* Mg2CdZnSe4 (Cm), -0.8% biaxial strain in the (001) plane: DD-r2SCANH theoretical lowest direct band-gap energy E<sub>dir</sub> 3.242 eV